When TiCo4Ni (space group F-43m) is calculated with mBEEF (remark: doubtful), the net magnetization is 1.0 Bohr magnetons per atom.

When WMn4 (space group I4/m) is calculated with MACE-MPA-0 (machine-learned potential) (remark: doubtful: it relaxed to a cell whose proportions differ from the given one's by over 8%), the cell volume per atom is 12 Å3/atom.